formula; system; theory; remark; result
Si-Si scission by F⁻(aq) (Si model cluster: SiH(SiH3)2-SiH3); 4 further explicit waters, etchant at 1 mol/L, associative path; LC-ωPBE-D3(BJ)/SMD//B3LYP-D4; this method missed its lab check; "ΔG‡(25 °C, largest rise from reactants or any earlier minimum) 128.0 kJ/mol; log10 of the reaction rate per bond in 1/s from the Eyring equation at 25 °C with 1 M etchant -9.6"
oxidative reaction of CH3C(O)OOH with the Si–H bond of SiH2(SiH3)–H (a molecular model of silicon) in aqueous medium; 3 further explicit waters, etchant at 1 mol/L, one-step oxidation; ωB97M-V/SMD//B3LYP-D4; this method missed its lab check; "ΔG‡(25 °C, largest rise from reactants or any earlier minimum) 141.8 kJ/mol; log10 of the reaction rate per bond in 1/s from the Eyring equation at 25 °C with 1 M etchant -12.1; decimal logarithm of the second-order Eyring rate coefficient per bond in dm³ mol⁻¹ s⁻¹ at 25 °C and infinite dilution -12.1"
aqueous-phase oxidation of the Si-H bond of an edge Si(OH)-H unit of a Si₁₀ cage cut from crystalline silicon and terminated with H, as on Si(100), by HF-containing H2O2; 3 further explicit waters, etchant at 1 mol/L, its parts already together, an alternative to the lowest path found, one-step oxidation; r²SCAN-D4/SMD//B3LYP-D4; this method missed its lab check; ΔG‡(25 °C, largest rise from reactants or any earlier minimum) 70.9 kJ/mol
aqueous Si-N bond rupture in the Si(OSiH3)(NH2)2-NHSiH3 cluster model of Si oxynitride with H3PO4 and H3O⁺ as co-reactants; 3 further explicit waters, etchant at 1 mol/L, its parts already together, an alternative to the lowest path found, associative path; ωB97M-V/SMD//B3LYP-D4; "this method missed its lab check; ωB97M-V's Si-N barriers are far below those from measured etch rates"; ΔG‡(25 °C, largest rise from reactants or any earlier minimum) 37.4 kJ/mol